At the HSE06 on r2SCAN geometries level, a Zn atom (bonded to 5 O; 2.86 Å from the defect) at interstitial H (charge -1; as a hydroxyl; nearest metals Zn at 2.5 Å, Zn at 2.6 Å, In at 2.7 Å, In at 2.8 Å and Zn at 2.9 Å) in amorphous InGaZnO_x (In/Ga/Zn molar ratio 1/1/4) (remark: such values missed their lab check; a learned potential made the glass; it may ionize in a larger cell; metals trap two of the electrons, and in HSE06 such forms are almost never as stable as charge +1) shows a quadrupole coupling C_Q of ⁶⁷Zn of -10.6 MHz.
According to RPBE, P diffusion along the Σ5 (310)[001] symmetric tilt grain boundary in fcc Cu (remark: the same calculation in r2SCAN missed its lab check) has a migration barrier of the pair of substitutional P and a vacancy on Cu sites (along [001]) of 0.63 eV, a migration barrier of the pair of substitutional P and a vacancy on Cu sites (along [1-30]) of 1.03 eV and a migration barrier of the P interstitial or interstitialcy (along [001]) of 0.50 eV.
According to r2SCAN+rVV10, Mo(CO)6 adsorbed on amorphous HfO2 with 6.7 OH per 100 Å² of surface (slab cell with a surface area of 1.19 nm²) (remark: one patch of a glass that a learned potential made) has a shortest distance from the molecule's O to the surface's H of 2.15 Å and a net Bader charge of the adsorbed molecule of -0.03 e.
According to r2SCAN-D4//ωB97X-D3(BJ), gaseous C2HF3 (name: trifluoroethylene) (remark: this method's mean absolute error is over its lab check's limit; the ion is at best metastable) has an adiabatic electron affinity of -0.46 eV.
According to ωB97M-V/SMD//B3LYP-D4, the splitting of the B–O bond of B(OH)F-OSi(OH)3 (a molecular model of borosilicate glass) on reaction with HF in water (3 added explicit waters, c(etchant) = 1 mol/L, along the associative path) (remark: this method missed its lab check; the change with temperature is unreliable) has a Gibbs energy barrier at 80 °C (largest rise from the reactants or any minimum reached first, even off the path) of 45.2 kJ/mol and a log10 of the Eyring rate per bond in s⁻¹ (80 °C, 1 mol/L of etchant) of 6.2.
According to r2SCAN ΔSCF, an O atom (bonded to 2 Ti at 1.76 to 2.13 Å and 1 Hf at 2.09 Å; 3.1 Å from the defect's centre; 2.0 Å into the monoclinic HfO2(010) from the electrode's outer plane) at Si on Hf's site (3.4 Å into the monoclinic HfO2(010) from the electrode's outer plane) in a stack of monoclinic HfO2(010) between TiN(001) electrodes with 7.5 more O per nm² (remark: atoms' shifts narrowly missed their lab check; one small model of the interface) has a core-level O 1s binding-energy shift (relative to the same atom without the defect) of 0.08 eV.
At the rev-vdW-DF2 level, the decomposition of adsorbed Ru(acac)(CO)2 to adsorbed Ru(CO)2 and adsorbed acetylacetonate on the (10-15) surface of ruthenium (acac: acetylacetonate) (remark: this method missed its lab check; the barrier may be far too high, as the path may not begin at the reactant's lowest pose; DFT didn't follow the whole path) shows an activation barrier from the adsorbed reactant of 0.84 eV.
According to r2SCAN-D4/SMD//B3LYP-D4, the aqueous cleavage of the Si-O bond of Si(OH)3-OSiH3 (a cluster model of SiO2) by water (helped by H2PO4⁻) (3 further explicit waters, etchant at 1 mol/L, associative path) (remark: this method missed its lab check) has a Gibbs energy of the reactant complex relative to the separated reactants (25 °C) of 3.6 kJ/mol, a Gibbs energy of the first transition state relative to the separated reactants (Si-O forms, 25 °C) of 46.8 kJ/mol, a Gibbs energy of the first intermediate relative to the separated reactants (adduct, 25 °C) of 38.2 kJ/mol, a Gibbs energy of the second transition state relative to the separated reactants (H transfer, 25 °C) of 43.1 kJ/mol, a Gibbs energy of the second intermediate relative to the separated reactants (adduct, 25 °C) of 42.5 kJ/mol and a Gibbs energy of the third transition state relative to the separated reactants (Si-O breaks and H transfer, 25 °C) of 48.7 kJ/mol.